Task: estimate the HSE06, as a correction to r2SCAN+rVV10 result for the (100) Cs$_{4}$MgS$_{3}$ surface in P2$_{1}$.
Answer: HSE06 E$_{vac}$ − E$_{VBM}$ at the most stable surface 3.10 eV and E$_{vac}$ − E$_{C}$ (HSE06) -0.26 eV

Task: estimate the HSE06, as a correction to r2SCAN result for the (001) RbLiO surface in Pnma.
Answer: HSE06 E$_{vac}$ − E$_{VBM}$ at the most stable surface 2.56 eV and E$_{vac}$ − E$_{C}$ (HSE06) -1.23 eV

Q: What does HSE06, as a correction to r2SCAN+rVV10 give for the (0001) Y$_{2}$Sc$_{2}$O$_{4}$(OH)$_{2}$Se surface in P6$_{3}$/mmc?
A: The HSE06 E$_{vac}$ − E$_{VBM}$ at the most stable surface is 1.64 eV and the E$_{vac}$ − E$_{C}$ (HSE06) is -0.98 eV.

Q: What does HSE06, as a correction to r2SCAN+rVV10 give for the (11$\bar{1}$) Ag$_{2}$SiS$_{3}$ surface in C2/m?
A: The HSE06 E$_{vac}$ − E$_{VBM}$ at the most stable surface is 6.50 eV and the E$_{vac}$ − E$_{C}$ (HSE06) is 4.03 eV.

Q: What does HSE06, as a correction to r2SCAN+rVV10 give for the (010) Cd$_{4}$Se$_{3}$S surface in Pmn2$_{1}$?
A: The HSE06 E$_{vac}$ − E$_{VBM}$ at the most stable surface is 6.38 eV and the E$_{vac}$ − E$_{C}$ (HSE06) is 4.60 eV.

Task: estimate the HSE06, as a correction to r2SCAN+rVV10 result for the (010) Li$_{2}$ZnSiS$_{4}$ surface in Pmn2$_{1}$.
Answer: HSE06 E$_{vac}$ − E$_{VBM}$ at the most stable surface 6.30 eV and E$_{vac}$ − E$_{C}$ (HSE06) 2.16 eV

Q: What does HSE06, as a correction to r2SCAN+rVV10 give for the (100) surface of Li4HgCdSn2S8 in Pm?
A: The HSE06 E$_{vac}$ − E$_{VBM}$ at the most stable surface is 6.62 eV and the E$_{vac}$ − E$_{C}$ (HSE06) is 3.83 eV.

Task: estimate the HSE06, as a correction to r2SCAN+rVV10 result for the (001) Cd$_{2}$Zn$_{2}$(SH)S$_{3}$Br surface in P2$_{1}$/m.
Answer: HSE06 E$_{vac}$ − E$_{VBM}$ at the most stable surface 7.36 eV and E$_{vac}$ − E$_{C}$ (HSE06) 4.50 eV